DFT results

[PBE+D3] TlAl7 (space group R-3m, #166): density of states at the Fermi level = 0.427 states/eV per atom
[DFT-PBE] Ag2TaNbO6 (space group R3, #146), under biaxial strain of +1% in the (11-20) plane: theoretical bandgap = 1.96 eV